Calculated properties

tetragonal Ga9Y2Zn (P4/mmm, No. 123); r2SCAN; resistivity times mean free path along worst axis: 20.8 ×10⁻¹⁶ Ω m²
Na2HgIn3 (Pmm2); r2SCAN; resistivity times mean free path along worst axis: 31.6 ×10⁻¹⁶ Ω m²
monoclinic TiW (P21/m, No. 11); r2SCAN; resistivity times mean free path along worst axis: 20.5 ×10⁻¹⁶ Ω m²
hexagonal Cu6RhZn (P-6m2, No. 187); r2SCAN; resistivity times mean free path along worst axis: 15.5 ×10⁻¹⁶ Ω m²
tetragonal GaHfPd6 (P4/mmm, No. 123); r2SCAN; resistivity times mean free path along worst axis: 22.9 ×10⁻¹⁶ Ω m²
monoclinic B2La4N5 (C2/m, No. 12); r2SCAN; resistivity times mean free path along worst axis: 184 ×10⁻¹⁶ Ω m²
tetragonal CrNi14Si (P4/mmm, No. 123); r2SCAN; resistivity times mean free path along worst axis: 14.3 ×10⁻¹⁶ Ω m²; spin polarisation of current: 19 %
YRh4In3 (R-3m); r2SCAN; resistivity times mean free path along worst axis: 36.1 ×10⁻¹⁶ Ω m²